First-principles data

bare (110) face of molybdenum, reaction MoO2Cl2 → MoO2Cl* + Cl* at a full inhibitor layer of chlorotrimethylsilane (bound by SiMe3Cl → SiC3H9* + Cl*; 2.0 per nm²), less one molecule per cell,, 1.54 nm² surface unit cell / r²SCAN+rVV10 (remark: not checked against measurements) / reaction energy to the adsorbed products, relative to the separated reactants: -5.72 eV
reaction MeCpH* → (MeCp)* + H* on Rh(111), MeCpH: 1-methylcyclopentadiene / r²SCAN+rVV10//rev-vdW-DF2 (remark: not checked against measurements; the slab's lower magnetic state isn't used) / reaction energy for separately adsorbed reactants and products: -0.66 eV
the reaction cyclo[C(C(C)(CH))CHCHC(CH2)CHCH]* → cyclo[C(CC)CHCHC(CH2)CHCH]* + CH* on Ru(0001) / rev-vdW-DF2 (remark: not checked against measurements) / reaction energy for separately adsorbed reactants and products: -0.15 eV
reaction Al(CH3CH(CH2)CH3)(acac)* → Al(CH3CH(CH2)CH3)* + acac* on Al-terminated θ-CuAl2(001), acac: acetylacetonate / RPBE//rev-vdW-DF2 (remark: this method puts whole depositions too far uphill; the surface itself rearranges) / reaction energy for separately adsorbed reactants and products: 0.47 eV
surface decomposition of SiBr2N(CH3)2* to SiBrN(CH3)2* + Br* on the Si termination of TiSi2(111) in the C54 phase / rev-vdW-DF2 (remark: not checked against measurements) / reaction energy for separately adsorbed reactants and products: 0.17 eV
clean (100)-oriented TiN surface, reaction [C4H9O3P]H* + MoO2Cl2 → [C4H9O3P]MoO2Cl* + HCl at a full inhibitor layer of butylphosphonic acid (bound by BuPO3H2 → PC4H10O3* + ½ H2; 5.6 per nm²), less one molecule per cell,, 1.78 nm² surface unit cell / optB88-vdW//r²SCAN+rVV10 (remark: not checked against measurements) / reaction energy to the adsorbed products, relative to the separated reactants: -0.35 eV / ΔEr for non-interacting reactants going to non-interacting products: -0.30 eV
the reaction Co(acac)* + O* → Co(CH3C(O)CHC(CH2)O)* + OH* on Co(0001), acac: acetylacetonate / RPBE//rev-vdW-DF2 (remark: this method puts whole depositions too far uphill) / reaction energy for separately adsorbed reactants and products: 0.14 eV
Si(110) slab with one H adsorbed on each Si atom of the top layer, reaction Si-H* + GeH4 → Si-GeH3* + H2, 1.25 nm² surface unit cell / rev-vdW-DF2//r²SCAN+rVV10 (remark: not checked against measurements) / reaction energy (from the separated reactants to the separated products, with the product in its lowest form found): -0.24 eV
a-Si3N4 slab terminated by NH2 (4.3 nm⁻²) and NH (4.3 nm⁻²), reaction NH2* + MeSO3H → O3SMe* + NH3 (MeSO3H = methanesulfonic acid), 1.16 nm² surface unit cell / HSE06-D3(BJ)//r²SCAN+rVV10 (remark: not checked against measurements; its edge-sharing tetrahedra may be unusually reactive; one patch of a glass that a learned potential made; the slab has a lower form) / reaction energy to the adsorbed products, relative to the separated reactants: -1.43 eV / ΔEr for non-interacting reactants going to non-interacting products: -1.08 eV / desorption energy E_des of the gas-phase product: 0.35 eV
SiN:H (amorphous, H content 20 at.%, model Si44N62H26), reaction Si-N + H2 → Si-H + H-N of one molecule with one Si-N bond, one bond selected for low product energy, r = 1.78 Å, CN(attacked Si) = 4 N, CN(leaving N) = 3 Si, angles to the bond at the leaving atom 124° and 124° / PBE0-D3(BJ) on r²SCAN+rVV10 geometries (remark: the same calculation in r2SCAN+rVV10 missed its lab check on reaction energies; the glass is a bond-switching model) / energy of reaction from the separated gas molecule and glass, negative when energetically favored: -0.91 eV
amorphous SiO2 with 4.1 OH per nm², carrying the product of O-H* + Mo(C6H6)2 → O-Mo(C6H6)(C6H6·H)*, reaction Mo(C6H6)(C6H6·H)* + H2 → MoH(C6H6)(C6H6·H)* + H* (with that H on an atom that held the fragment, and then MoC12H14 leaves to the gas), 1.45 nm² surface unit cell / rev-vdW-DF2//r²SCAN+rVV10 (remark: not checked against measurements; one patch of a glass that a learned potential made; the precursor's own reaction is doubtful; the slab has a lower form) / reaction energy to the adsorbed products, relative to the separated reactants: -0.04 eV / ΔEr for non-interacting reactants going to non-interacting products: 1.15 eV / desorption energy E_des of the gas-phase product: 1.19 eV
the reaction Ta(CH3C(CH2)CH3)Cl4* → TaCl4* + CH3C(CH2)CH3* on Al-terminated Al3Ta(110) / rev-vdW-DF2 (remark: this method puts whole depositions too far uphill; the program warned about an electronic state) / reaction energy for separately adsorbed reactants and products: -0.88 eV
the reaction N2H4* → NH2NH* + H* on Ir(111) precovered with 13.6 F per nm², 1.03 nm² cell / rev-vdW-DF2 (remark: not checked against measurements) / reaction energy for separately adsorbed reactants and products: 1.22 eV
clean GaAs (110), reaction Al (adatom) + Ga (top layer) → Al (top layer) + Ga (adatom) (an adatom's exchange into the top layer), surface cell area 1.35 nm² / RPBE//r²SCAN+rVV10 (remark: not checked against measurements) / energy of the products relative to the reactants: -0.65 eV
CH3C(CH2)CH3* → CH3C(CH)CH3* + H* on the Si-terminated TaSi2(10-12) surface / optB88-vdW//rev-vdW-DF2 (remark: not checked against measurements) / reaction energy for separately adsorbed reactants and products: -0.16 eV
SiH3SiHSiH3* dissociation to SiH3SiH* + SiH3* over the Ru/Si-terminated CsCl-type RuSi(110) slab / rev-vdW-DF2 (remark: not checked against measurements; a bond is so stretched that an adsorbate may be little more than its pieces) / reaction energy for separately adsorbed reactants and products: -0.15 eV